{"formula": "RhRu", "sg": "Pm-3m", "xc": "HSE06", "density of states within about 0.2 eV of the Fermi energy [states/eV per atom]": 0.608, "near-E_F spin polarization [%]": -72.12, "maximum spin magnetic moment on a single atom [μ_B]": 2.613}
{"formula": "Pd3Mg2Sb", "sg": "P-3m1", "xc": "LDA", "density of states within about 0.2 eV of the Fermi energy [states/eV per atom]": 0.373}
{"formula": "Ga2Sc6N", "sg": "Fm-3m", "case": "+0.5% (001) biaxial strain", "xc": "PBEsol", "density of states within about 0.2 eV of the Fermi energy [states/eV per atom]": 0.825, "energy relative to the unstrained structure [meV per atom]": 0.507, "half-trace of the in-plane stress tensor (compression negative) [GPa]": 0.803}
{"formula": "Zn2AuYGe", "sg": "I4mm", "xc": "r2SCAN", "density of states within about 0.2 eV of the Fermi energy [states/eV per atom]": 0.266, "direction-averaged Drude plasma frequency [eV]": 4.511, "intraband plasma frequency ω_p (E ∥ ab) [eV]": 4.956, "ħω_p,c [eV]": 3.450, "(ρλ)_avg over directions [10⁻¹⁶ Ω m²]": 18.52, "basal-plane ρλ [10⁻¹⁶ Ω m²]": 15.93}
{"formula": "TaNbN", "sg": "P4/nmm", "xc": "optPBE-vdW", "density of states within about 0.2 eV of the Fermi energy [states/eV per atom]": 0.592}
{"formula": "CsCl-type PdLi", "case": "+1% (111) biaxial strain", "xc": "MS-B86bl", "density of states within about 0.2 eV of the Fermi energy [states/eV per atom]": 0.378, "Fermi-surface average of v_F [10⁵ m/s]": 7.414, "energy relative to the unstrained structure [meV per atom]": 1.175, "half-trace of the in-plane stress tensor (compression negative) [GPa]": 1.592}
{"formula": "Ti3MgN", "sg": "Pm-3m", "xc": "LDA", "density of states within about 0.2 eV of the Fermi energy [states/eV per atom]": 0.578}
{"formula": "Ca4Fe", "sg": "Pm-3m", "case": "on the lattice of Ca4Pt", "xc": "LDA", "density of states within about 0.2 eV of the Fermi energy [states/eV per atom]": 1.204, "near-E_F spin polarization [%]": -40.92, "maximum spin magnetic moment on a single atom [μ_B]": 2.175}
{"formula": "PdTiSi", "sg": "P63mc", "xc": "r2SCAN", "density of states within about 0.2 eV of the Fermi energy [states/eV per atom]": 0.353, "direction-averaged Drude plasma frequency [eV]": 1.930, "intraband plasma frequency ω_p (E ∥ ab) [eV]": 2.092, "ħω_p,c [eV]": 1.554, "(ρλ)_avg over directions [10⁻¹⁶ Ω m²]": 36.52, "basal-plane ρλ [10⁻¹⁶ Ω m²]": 35.67}
{"formula": "rock-salt InAs", "sg": "Fm-3m", "case": "-1.5% uniaxial strain along [110]", "xc": "HSE06", "density of states within about 0.2 eV of the Fermi energy [states/eV per atom]": 0.477, "Fermi-surface average of v_F [10⁵ m/s]": 8.878, "energy relative to the unstrained structure [meV per atom]": 1.329, "tension-positive uniaxial stress [GPa]": -1.207}
{"formula": "CuBa2", "sg": "I4/mmm", "xc": "HISS", "density of states within about 0.2 eV of the Fermi energy [states/eV per atom]": 0.870, "Fermi-surface average of v_F [10⁵ m/s]": 4.317}
{"formula": "LaRh2GaGe", "sg": "I4mm", "xc": "HSE06", "density of states within about 0.2 eV of the Fermi energy [states/eV per atom]": 0.372}
{"formula": "InNiRhHg", "sg": "F-43m", "case": "in the unit cell of MgRhNiIn", "xc": "r2SCAN", "density of states within about 0.2 eV of the Fermi energy [states/eV per atom]": 0.577, "Fermi-surface average of v_F [10⁵ m/s]": 4.935, "maximum spin magnetic moment on a single atom [μ_B]": 0.000}
{"formula": "PtMoNb2", "sg": "P4/mmm", "case": "in the unit cell of Nb2MoCu", "xc": "r2SCAN-L", "density of states within about 0.2 eV of the Fermi energy [states/eV per atom]": 0.932, "Fermi-surface average of v_F [10⁵ m/s]": 3.801}
{"formula": "Zr3MoW2Si3", "sg": "Amm2", "xc": "r2SCAN", "density of states within about 0.2 eV of the Fermi energy [states/eV per atom]": 0.964}
{"formula": "L12 GaPt3", "xc": "PBEsol", "density of states within about 0.2 eV of the Fermi energy [states/eV per atom]": 0.626, "Fermi-surface average of v_F [10⁵ m/s]": 3.572}
{"formula": "Au4Sc2Mg2B", "sg": "I4/mmm", "xc": "HSE06", "density of states within about 0.2 eV of the Fermi energy [states/eV per atom]": 0.427}
{"formula": "In2CuAgNi2", "sg": "P3m1", "case": "-2% (11-20) biaxial strain", "xc": "r2SCAN+rVV10", "density of states within about 0.2 eV of the Fermi energy [states/eV per atom]": 0.443, "half-trace of the in-plane stress tensor (compression negative) [GPa]": -4.526}
{"formula": "VS", "sg": "P-6m2", "xc": "TPSS", "density of states within about 0.2 eV of the Fermi energy [states/eV per atom]": 0.773, "Fermi-surface average of v_F [10⁵ m/s]": 3.438}
{"formula": "Pt5V", "sg": "P4/mmm", "xc": "WC", "density of states within about 0.2 eV of the Fermi energy [states/eV per atom]": 1.193}
{"formula": "LuAu4", "sg": "I4/mmm", "case": "on the lattice of LaAu4", "xc": "WC", "density of states within about 0.2 eV of the Fermi energy [states/eV per atom]": 0.426}
{"formula": "In5P2AsN2", "sg": "R3m", "xc": "r2SCAN", "density of states within about 0.2 eV of the Fermi energy [states/eV per atom]": 0.070}
{"formula": "CoYC2", "sg": "Amm2", "xc": "HSE06", "density of states within about 0.2 eV of the Fermi energy [states/eV per atom]": 0.172, "Fermi-surface average of v_F [10⁵ m/s]": 3.237}
{"formula": "InPt2Mg", "sg": "I4/mmm", "xc": "HSE06", "density of states within about 0.2 eV of the Fermi energy [states/eV per atom]": 0.194, "Fermi-surface average of v_F [10⁵ m/s]": 12.56}